Simulation summary

Crystal	Symmetry	Functional	Resistivity–mean free path product along the worst axis [×10⁻¹⁶ Ω m²]
tetragonal LaScPd6	P4/mmm	r²SCAN	21.2